Computed values

Within PBE0-D3(BJ) on r2SCAN+rVV10 geometries, one Kr atom in InGaZnO4 in non-crystalline form (at one cell's bottleneck, in a ring of 3 In, 3 Zn and 6 O atoms, centred 2.04 Å from the nearest atom of the undisturbed glass, closest contact Kr to O 2.64 Å) (remark: not checked against measurements; a learned potential made the glass; bonds of the glass change; a lower path may be missing) is found to have an E_TS − E_gas for permeation (TS: highest point of the easiest path through the glass, gas: free-gas reference state) of 4.69 eV and an overall diffusion barrier along the optimal minimum-energy path (MEP) through the glass, referenced to the lowest-energy site of 2.96 eV.